Crystal & Theory & Result \\
\hline
S for Si in plane 1 (site 2, with 4 Si as neighbours) at a contact of amorphous Ti0.33Si0.67 on Si, sample 4 & r²SCAN (VASP, relaxed) & segregation energy ΔE$_{seg}$ vs. bulk -1.39 eV; electron SBH shift -0.372 eV; excess volume introduced by the dopant 1.46 Å3 \\
Se_Si in the film at the a-Ti$_{0.50}$Si$_{0.50}$/Si interface (wide sample 6, site 14, coordination: 5 Ti, 2 Si) & HSE06 + spin-orbit coupling & segregation energy ΔE$_{seg}$ vs. bulk -1.85 eV; electron SBH shift 0.034 eV \\
P for Si in the film (site 5, with 8 Ti and 1 Ge as neighbours) at a contact of amorphous Ti0.62(Si,Ge)0.38 on Si0.5Ge0.5, sample 1 & PET-MAD (a learned potential, unrelaxed) & segregation energy ΔE$_{seg}$ vs. bulk -1.09 eV \\
P-on-Si defect in atomic layer 3 (site 1, next to 4 Si atoms) of the Si/amorphous Zr$_{0.50}$Si$_{0.50}$ junction, sample 3 & r²SCAN (VASP, relaxed) & segregation energy ΔE$_{seg}$ vs. bulk -0.387 eV; electron SBH shift -0.486 eV; excess volume introduced by the dopant 1.84 Å3 \\
In dopant occupying Si site 1 in plane 2 of an amorphous Hf$_{0.50}$Si$_{0.50}$ contact to Si (1 Hf and 4 Si nearest neighbors, sample 3) & r²SCAN (VASP, relaxed, spin orbit: False) & segregation energy ΔE$_{seg}$ vs. bulk -1.25 eV; electron SBH shift 0.171 eV; excess volume introduced by the dopant 5.91 Å3 \\
S dopant occupying Ge site 3 in plane 1 of an amorphous Ti$_{0.50}$Ge$_{0.50}$ contact to Ge (2 Ti and 3 Ge nearest neighbors, sample 1) & PET-MAD (a learned potential, unrelaxed) & segregation energy ΔE$_{seg}$ vs. bulk -1.50 eV \\
Ga-on-Si defect in atomic layer 2 (site 1, next to 4 Si atoms) of the Si/amorphous Ti$_{0.50}$Si$_{0.50}$ junction, sample 1 & r²SCAN (VASP, relaxed) & segregation energy ΔE$_{seg}$ vs. bulk -0.801 eV; electron SBH shift 0.117 eV; excess volume introduced by the dopant -1.22 Å3 \\
B-on-Si defect in atomic layer 5 (site 1, next to 4 Si atoms) of the Si/amorphous Ti$_{0.50}$Si$_{0.50}$ junction, sample 23 & r²SCAN (VASP, relaxed) & segregation energy ΔE$_{seg}$ vs. bulk -0.313 eV; electron SBH shift 0.866 eV; excess volume introduced by the dopant -11.3 Å3 \\